First-principles data

Task: estimate the r2SCAN+SOC result for SrMgAu2Ga2 [P-3m1].
Answer: electronic DOS in a window of about ±0.2 eV centered on the Fermi energy 0.336 states/eV per atom

As measured, Ag2In2SiS6 (Cc) has a band gap of 2.41 eV (monoclinic).
Task: estimate the HISS result for Ag2In2SiS6 [Cc, no. 9].
Answer: theoretical maximum bandgap in the neighbourhood of the Fermi energy 2.722 eV and theoretical energy of the lowest unoccupied state relative to the highest occupied state 2.722 eV

Task: estimate the AM05 result for a neutral vacancy on the In sublattice (V_{In}) (site 1 of 2) in Pd3InAs [P1, no. 1] (30 atoms/cell).
Answer: electronic DOS in a window of about ±0.4 eV centered on the Fermi energy 0.426 states/eV per atom

Task: estimate the GGA-PBEsol result for Li2BrI [I-42d].
Answer: reciprocal of the direction-averaged inverse hole effective mass 1.297 m_0, Hill shear modulus 5.39 GPa, Hill Young's modulus EH 14.73 GPa, C11 22.28 GPa and C12 16.38 GPa